Simulation summary

r²SCAN+SOC predicts that Sc5GeTe4 (space group I4/m) (remark: doubtful: it includes the strain energy of another functional's geometry) has an E_f of -1.3 eV/atom.
DFT-HSE06 predicts that MnVSn2Se8 (space group P-1) (remark: not the ground state; doubtful: it includes the strain energy of another functional's geometry) has an E_f of -0.5 eV/atom.
DFT-PBEsol predicts that MgPrPtIn3 (space group Pmma) has an E_f of -0.6 eV/atom.
PET-OMat-S (machine-learned potential) gives InAl3As3Sb (space group P3m1) an E_f of -0.3 eV/atom.
DFT-r2SCAN predicts that Mn3NiSe6 (space group R-3) (remark: doubtful: it includes the strain energy of another functional's geometry) has an E_f of -0.6 eV/atom.
DFT-PBEsol predicts that La3YTe4O4 (space group C2) has an E_f of -2.4 eV/atom.
DFT-r2SCAN gives Mg4YPt2 (space group P42/mnm) an E_f of -0.7 eV/atom.
DFT-HSE06 predicts that RbBeI3 (space group C2/m) has an E_f of -1.2 eV/atom.
DFT-r2SCAN predicts that Rb3KCl8 (space group P1) (remark: doubtful: it includes the strain energy of another functional's geometry) has an E_f of -1.5 eV/atom.
DFT-HSE06 gives Hf6In2N (space group P-3m1) (remark: doubtful: it includes the strain energy of another functional's geometry) an E_f of -0.5 eV/atom.
BLYP gives La8Ir3 (space group R-3) (remark: doubtful: it includes the strain energy of another functional's geometry) an E_f of -0.6 eV/atom.
optB88-vdW predicts that HfZrRuRh (space group F-43m) (remark: doubtful: it includes the strain energy of another functional's geometry) has an E_f of -0.8 eV/atom.
PET-OMAD-S (machine-learned potential) gives La3Cu2Zn (space group P4/mmm) an E_f of -0.3 eV/atom.
r²SCAN+SOC gives Hf2ZrN (space group Pnna) (remark: doubtful: it includes the strain energy of another functional's geometry) an E_f of -1.0 eV/atom.
DFT (LDA) gives ZrMoTiSe3Te3 (space group Cm) (remark: doubtful: it includes the strain energy of another functional's geometry) an E_f of -0.7 eV/atom.
DFT-HSE06 predicts that Sc3HfO6 (space group P21/m) has an E_f of -3.5 eV/atom.
r²SCAN+rVV10 gives InAl4N2P3 (space group R3m) an E_f of -0.6 eV/atom.
DFT (LDA) predicts that Ti2NbGe2 (space group P4/mbm) (remark: doubtful: it includes the strain energy of another functional's geometry) has an E_f of -0.7 eV/atom.
DFT (LDA) predicts that Y4Ga2N (space group I4/mmm) (remark: doubtful: it includes the strain energy of another functional's geometry) has an E_f of -1.0 eV/atom.
DFT-r2SCAN predicts that CrAsTe (space group P2_13) (remark: doubtful: it includes the strain energy of another functional's geometry) has an E_f of -0.3 eV/atom.
DFT-HSE06 gives Nb3W2Mo4 (space group P-3m1) (remark: doubtful: it includes the strain energy of another functional's geometry) an E_f of -0.1 eV/atom.
PET-OMat-S (machine-learned potential) gives Cr2Co5NiS8 (space group I-4m2) an E_f of -0.5 eV/atom.
DFT-PBEsol predicts that Cu2AsSe2S (space group Cmc2_1) has an E_f of -0.1 eV/atom.
OFR2 predicts that Au4In2Sb (space group R-3m) (remark: doubtful: it includes the strain energy of another functional's geometry) has an E_f of -0.1 eV/atom.
BEEF-vdW predicts that BaGa4O7 (space group Pmn2_1) has an E_f of -2.1 eV/atom.
DFT-HSE06 predicts that VSn2O6 (space group C2/m) has an E_f of -1.9 eV/atom.
PET-OMat-S (machine-learned potential) predicts that AgSn2Se3 (space group Immm) has an E_f of -0.3 eV/atom.
DFT-HSE06 predicts that Mg3ZnPt6Si2 (space group R3m) (remark: doubtful: it includes the strain energy of another functional's geometry) has an E_f of -0.9 eV/atom.
optB86b-vdW predicts that TaNb3Ru2 (space group Amm2) has an E_f of -0.2 eV/atom.
MS0 predicts that HfAs (space group Cmcm) (remark: doubtful: it includes the strain energy of another functional's geometry) has an E_f of -1.0 eV/atom.
GAM predicts that Al2In2NPAs2 (space group Pmm2) has an E_f of 0.2 eV/atom.
DFT-HSE06 predicts that Au4Ag2Cd2Sn (space group C2/m) has an E_f of -0.1 eV/atom.